Computed values

Within DFT (r2SCAN), MnAl12 (Im-3) is found to have a modulus of elasticity in shear of 65 GPa and a Young's modulus of 154 GPa.

Within DFT (r2SCAN), hexagonal KNb<sub>6</sub>Se<sub>8</sub> (P-6, no. 174) is found to have a modulus of elasticity in shear of 51 GPa and a Young's modulus of 127 GPa.

cubic LaIn<sub>3</sub> (Pm-3m, no. 221) (without spin polarization) was studied in DFT (r2SCAN), where its modulus of elasticity in shear equals 29.4 GPa and its Young's modulus equals 74.9 GPa.

orthorhombic Ga<sub>5</sub>As<sub>3</sub>Se<sub>3</sub> (Pmm2, no. 25) was studied in DFT (r2SCAN), where its modulus of elasticity in shear equals 31 GPa and its Young's modulus equals 77 GPa.

Within DFT (r2SCAN), HfZrW4 (F-43m) is found to have a modulus of elasticity in shear of 97 GPa and a Young's modulus of 255 GPa.

Within DFT (r2SCAN), monoclinic Na<sub>3</sub>Ta<sub>12</sub>O<sub>31</sub> (Pm, no. 6) is found to have a modulus of elasticity in shear of 84 GPa and a Young's modulus of 219 GPa.

Within r2SCAN+rVV10, CaAl2S4 (R-3m) is found to have a modulus of elasticity in shear of 22 GPa and a Young's modulus of 55 GPa.

rhombohedral Li<sub>4</sub>YAs<sub>2</sub> (R-3m, no. 166) was studied in DFT (r2SCAN), where its modulus of elasticity in shear equals 46 GPa and its Young's modulus equals 107 GPa.

tetragonal AgRuO<sub>4</sub> (I4<sub>1</sub>/a, no. 88) was studied in DFT (r2SCAN), where its modulus of elasticity in shear equals 18 GPa and its Young's modulus equals 49 GPa.

Within DFT (r2SCAN), FeGa2O4 (Imma) is found to have a modulus of elasticity in shear of 73 GPa and a Young's modulus of 195 GPa.

Within r2SCAN+rVV10, hexagonal Zn<sub>7</sub>Al (P-6m2, no. 187) is found to have a modulus of elasticity in shear of 32 GPa and a Young's modulus of 86 GPa.

Within DFT (r2SCAN), tetragonal RhPd<sub>2</sub>Be<sub>3</sub> (P4/mmm, no. 123) is found to have a modulus of elasticity in shear of 104 GPa and a Young's modulus of 265 GPa.

Within DFT (r2SCAN), orthorhombic Y<sub>4</sub>CN (Imma, no. 74) is found to have a modulus of elasticity in shear of 46 GPa and a Young's modulus of 116 GPa.

triclinic Ba<sub>2</sub>Co(SO<sub>3</sub>)<sub>3</sub> (P-1, no. 2) was studied in r2SCAN+U, where its modulus of elasticity in shear equals 17 GPa and its Young's modulus equals 45 GPa.

Within DFT (r2SCAN), Ni-diopside (CaNiSi<sub>2</sub>O<sub>6</sub>) is found to have a modulus of elasticity in shear of 69 GPa and a Young's modulus of 176 GPa.

orthorhombic TaNb<sub>2</sub>Au (Cmmm, no. 65) was studied in DFT (r2SCAN), where its modulus of elasticity in shear equals 58 GPa and its Young's modulus equals 158 GPa.

Within r2SCAN+rVV10, hexagonal Mn<sub>2</sub>V<sub>3</sub>O<sub>8</sub> (P6<sub>3</sub>mc, no. 186) is found to have a modulus of elasticity in shear of 52 GPa and a Young's modulus of 141 GPa.

Within DFT (r2SCAN), Ni4Pt7 (P-1) is found to have a modulus of elasticity in shear of 85 GPa and a Young's modulus of 227 GPa.

Within DFT (r2SCAN), monoclinic K<sub>4</sub>IrO<sub>4</sub> (C2/m, no. 12) is found to have a modulus of elasticity in shear of 18 GPa and a Young's modulus of 45 GPa.

Within r2SCAN+rVV10, monoclinic SmBi<sub>3</sub>S<sub>6</sub> (P2<sub>1</sub>/m, no. 11) is found to have a modulus of elasticity in shear of 29 GPa and a Young's modulus of 74 GPa.

Within DFT (r2SCAN), Y4Au3Ge (Pmm2) is found to have a modulus of elasticity in shear of 31 GPa and a Young's modulus of 82 GPa.

rhombohedral Y<sub>8</sub>ZrN<sub>6</sub> (R-3, no. 148) was studied in DFT (r2SCAN), where its modulus of elasticity in shear equals 56 GPa and its Young's modulus equals 143 GPa.

monoclinic AcCdIn (C2/m, no. 12) was studied in DFT (r2SCAN), where its modulus of elasticity in shear equals 30 GPa and its Young's modulus equals 75 GPa.

GeV2O7 (Pa-3) was studied in DFT (r2SCAN), where its modulus of elasticity in shear equals 42 GPa and its Young's modulus equals 103 GPa.